Crystal, Symmetry, System, Theory, Result
Y2SSeH2, P-3m1, "(11-20) face, 7.5 Å film", optB88-vdW, electron affinity 3.4 eV
TaNb11, -, "(001) surface slab, about 15 Å thick, with Cr for the outermost Nb", HSEsol, net magnetization 0.5 μ_B/atom
Cu2P, P4/nmm, "(101) surface, 12.2 Å film", r2SCAN, vacuum work function 4.6 eV
gamma-TiAl, P4/mmm, "Hf substituting for Ti, 1 in 16", PBEsol, energy of substitution 0.2 eV